Computed values

VMnCuO4 (Cmcm) by DFT (HSE06) -> Eg (HSE06 starting point for G₀W₀) 2.58 eV
FeTiO3 (Cc) by DFT (HSE06) -> Eg (HSE06 starting point for G₀W₀) 2.27 eV
tenorite (CuO) by DFT (HSE06) -> Eg (HSE06 starting point for G₀W₀) 2.46 eV
NiTeO3 (Pnma) by DFT (HSE06) -> Eg (HSE06 starting point for G₀W₀) 3.82 eV